Simulation summary

Q: What does HSE06 give for an N dangling bond (backed by two Si) with S in place of the N near the interface of Si2N2O on Si(001) (distance from interface 2 into the amorphous Si2N2O: 3.2 Å) (remark: one site in one model)?
A: The net magnetic moment (spin only) in charge state 0 is 0.00 μ_B, the nearest-neighbor distance of the S atom, to Si, charge state 0 is 2.091 Å and the IAO partial charge on S (charge state 0) is -0.43 e.

Task: estimate the HSE06 result for V_Ga near the HfO2/GaN(0001) interface (6.1 Å deep in GaN from interface 1, the Ga-polar (0001) face of GaN in contact with HfO2, 4-fold N coordinated) (remark: one site in one model; the defect moves or rebonds away from this site).
Answer: net magnetic moment (spin only) in charge state +3 0.00 μ_B and shortest N-N distance across the vacancy in charge state +3 1.53 Å

Task: estimate the HSE06+D3(BJ) result for V_S + H near the interface of amorphous HfO2 on single-layer WS2 (distance to interface 1 = 1.5 Å, in 1L-WS2) (remark: one site in one model).
Answer: net magnetic moment (spin only) in charge state -3 0.00 μ_B, nearest-neighbor distance of the H atom, to W, charge state -3 1.858 Å and IAO partial charge on H (charge state -3) -0.15 e

Q: What does HSE06 give for a Si dangling bond (backed by two Si and one O) with added O near the interface of SiO2 on Si0.75Ge0.25(001) strained to Si (Si0.75Ge0.25 side of interface 2, d = 0.8 Å) (remark: one site in one model; the passivant also bonds to other atoms)?
A: The net magnetic moment (spin only) in charge state -1 is 0.00 μ_B, the nearest-neighbor distance of the O atom, to Si, charge state -1 is 1.638 Å and the IAO partial charge on O (charge state -1) is -0.91 e.